{"formula": "amorphous InGaZnO4", "case": "Ga atom (bonded to 5 O at 1.84 to 2.16 Å), defect-free, quenched sample 6", "xc": "HSE06 on r2SCAN geometries", "remark": "such values missed their lab check; a learned potential made the glass", "NQCC C_Q for Ga-71 [MHz]": -24.0}